First-principles data

Compound  Symmetry  Theory  Result
Tl<sub>4</sub>SI<sub>2</sub>  Pbam  DFT-HSE06  computed band gap 1.58 eV
BiRaO<sub>2</sub>Cl(010) surface  Cmcm  r2SCAN+rVV10  ionization energy 6.02 eV